DFT results

According to r²SCAN, Mn<sub>2</sub>As (space group F-43m, #216) has an energy of formation of -0.25 eV/atom.
According to r²SCAN, Sc<sub>5</sub>Th<sub>2</sub>Zr<sub>3</sub>C<sub>2</sub>N<sub>8</sub> (space group Cm, #8) has a density of 6.92 g/cm³, an energy above competing phases of 108 meV/atom, a cohesive energy of 6.88 eV/atom and a states at Fermi level of 0.20 per eV per atom.
According to r²SCAN, RbErS<sub>2</sub> (space group R-3m, #166) has a shear modulus of 31 GPa and a Young's modulus of 76 GPa.
At the r2SCAN+rVV10 level, P20S3 (space group Pc) shows a density of 2.46 g/cm³, an energy above competing phases of 36 meV/atom and a cohesive energy of 3.50 eV/atom.